AgIn3Sb2Te2 (P-4m2)
functional: DFT-PBEsol
lattice constant a: 4.584 Å
lattice constant c: 12.90 Å
density: 5.828 g/cm³
mean distance to the nearest neighbour: 2.787 Å